First-principles data

Task: estimate the transition-state theory on HSE06-D3(BJ)//r2SCAN+rVV10 result for H2O adsorbed on a full inhibitor layer of acetic acid (bound by AcOH + OH* → C2H3O2* + H2O; 0.7 per nm²) on methylated amorphous SiO2 (a model of SiOCH), with 2.8 Si-CH3 and 1.4 OH per nm² (1.45 nm² cell, gas at 10 Pa) (remark: r2SCAN+rVV10 missed its lab check on layers' densities and losses; one patch of a glass that a learned potential made; the slab may have a lower form).
Answer: log10(θ) at adsorption-desorption equilibrium for the intact molecule, 250 °C, reactions ignored -6.7

Task: estimate the transition-state theory on optB88-vdW//r2SCAN+rVV10 result for methoxo(methyl)bis(methylcyclopentadienyl)hafnium adsorbed on a full inhibitor layer of butanal (bound by butanal → C4H7O* + ½ H2; 3.8 per nm²) on bare Ru(0001) surface (1.57 nm² supercell, gas pressure 10 Pa) (remark: not checked against measurements; with estimated vibrations).
Answer: log10(θ) at adsorption-desorption equilibrium for the intact molecule, 250 °C, reactions ignored -6.0

Q: What does transition-state theory on rev-vdW-DF2//r2SCAN+rVV10 give for bis(cyclopentadienyl)ruthenium adsorbed on a full inhibitor layer of acetic acid (bound by AcOH → C2H3O2* + ½ H2; 5.6 per nm²) on clean (100) surface of TiN (1.78 nm² supercell, gas pressure 10 Pa) (remark: not checked against measurements; with estimated vibrations)?
A: The log10(θ) at adsorption-desorption equilibrium for the intact molecule, 250 °C, reactions ignored is -9.3.

Task: estimate the transition-state theory on HSE06-D3(BJ)//r2SCAN+rVV10 result for MoCl5 adsorbed on a full inhibitor layer of methanethiol (bound by MeSH + OH* → CH3S* + H2O; 4.5 per nm²), less one molecule per cell, on a-Al2O3 with a surface OH coverage of 7.2 per nm² (1.11 nm² supercell, gas pressure 10 Pa) (remark: not checked against measurements; one patch of a glass that a learned potential made; the slab has a lower form; with estimated vibrations).
Answer: log10(θ) at adsorption-desorption equilibrium for the intact molecule, 400 °C, reactions ignored -1.5

Task: estimate the transition-state theory on optB88-vdW//r2SCAN+rVV10 result for HfCl4 adsorbed on a full inhibitor layer of aniline (bound by aniline → C6H6N* + ½ H2; 3.9 per nm²), less one molecule per cell, on bare Cu(100) surface (1.01 nm² supercell, gas pressure 10 Pa) (remark: not checked against measurements; the inhibitors move aside, over an unknown barrier; with estimated vibrations).
Answer: log10(θ) at adsorption-desorption equilibrium for the intact molecule, 250 °C, reactions ignored 0.0

Task: estimate the transition-state theory on optB88-vdW//r2SCAN+rVV10 result for H2 adsorbed on (2×1)-O/W(110) with 1/2 ML of O at 3-fold sites (1.13 nm² supercell, gas pressure 10 Pa) (remark: not checked against measurements).
Answer: log10(θ) at adsorption-desorption equilibrium for the intact molecule, 250 °C, reactions ignored -6.4

Task: estimate the transition-state theory on ωB97M-V//r2SCAN+rVV10 result for acetic acid adsorbed on amorphous Si3N4, surface groups: 4.3 NH2/nm² + 4.3 NH/nm² (1.16 nm² supercell, gas pressure 10 Pa) (remark: not checked against measurements; one patch of a glass that a learned potential made; the slab has a lower form).
Answer: log10(θ) at adsorption-desorption equilibrium for the intact molecule, 250 °C, reactions ignored -5.3

Q: What does transition-state theory on optB88-vdW//r2SCAN+rVV10 give for Mo(C6H6)2 adsorbed on a full inhibitor layer of acetylacetone (enol) (bound by Hacac → C5H7O2* + ½ H2; 3.3 per nm²) on bare Mo(110) surface (1.54 nm² supercell, gas pressure 10 Pa) (remark: not checked against measurements; a structure isn't fully relaxed; with estimated vibrations)?
A: The log10(θ) at adsorption-desorption equilibrium for the intact molecule, 250 °C, reactions ignored is -6.9.